Calculated properties

Calculations on hole-type charge carriers in AuGeP (C2, No. 5) with r2SCAN with spin–orbit coupling (remark: The undoped crystal's own electrons and holes change the coefficient by 10 μV/K or more up to 10¹⁸ per cm³ at 600 K and up to 10¹⁹ at 900 K, and the second set's often at heavier doping and lower temperature too. Those values hang on the gap, and on giving electrons and holes the same relaxation time. r2SCAN usually makes a gap too narrow. HSE06 gives these bands a gap of 0.57 eV) yield a Seebeck coefficient (1e+18 cm⁻³ doping, 900 K) of 78 μV/K, a Seebeck coefficient (1e+19 cm⁻³ doping, 900 K) of 257 μV/K, a Seebeck coefficient (1e+20 cm⁻³ doping, 900 K) of 272 μV/K and a Seebeck coefficient (1e+21 cm⁻³ doping, 900 K) of 120 μV/K.
With DFT (PBEsol), we obtain for Ta2FeB2 (P4/mbm) a current-weighted average electron MFP ⟨ℓ⟩ at 300 K of 5.6 nm and a magnitude of the current spin polarization of 0.0 %.
Calculations on GaAl3P4 (P-43m) with r2SCAN meta-GGA yield a max. phonon frequency of 488 cm^-1, a highest Γ-point LO phonon wavenumber of 488 cm^-1, an arithmetic mean of the phonon frequencies of 294 cm^-1, a Debye temperature θD from the average phonon frequency of 564 K, a largest gap in the phonon spectrum of 14 cm^-1 and a zero-point vibrational energy of 54.7 meV per atom.
Calculations on LaAu3Sc4O12 (Im-3) with r2SCAN meta-GGA yield a ΔE_hull of 0.0 meV per atom, a cohesive energy of 5.72 eV atom⁻¹, a density of 7.58 g/cc and a formation energy with SOC of -2.518 eV atom⁻¹.